Compound & Case & Theory & Einstein frequency along the stiffest axis (all other atoms fixed) [cm-1] \\
\hline
3C-SiC & C-site vacancy paired with N replacing C, 3C polytype, charge 0, Cs symmetry, atom: the defect's N, with 3 Si as neighbours & HSE06 at r2SCAN's lattice & 722 \\